Formula, Space group, System, Functional, Remark, Result
added W atom in a-Zr2Al2O7, -, "charge state q = +1, lowest-energy site per supercell, averaged over supercells", r²SCAN, this method missed its lab check; a learned potential made the glass, nearest-neighbour distance from W 1.98 angstrom
carborundum, "P63mc, no. 186", "tungsten on the silicon sublattice at the Si core of a basal 90° Shockley partial, 4H polytype, Burgers vector 1/3⟨1-100⟩, line along ⟨11-20⟩, glide plane (0001), core structure: glide set, with the single-period reconstruction, one defect per 12.3 Å of line", r²SCAN, -, "nearest-neighbor distance of W in bulk, q = +1 1.98 angstrom; net charge on the tungsten atom from Löwdin population analysis, for the bulk defect with total charge +1 1.18 e; Hirshfeld moment on the W atom in the bulk crystal (q = +1) 0.67 μ_B"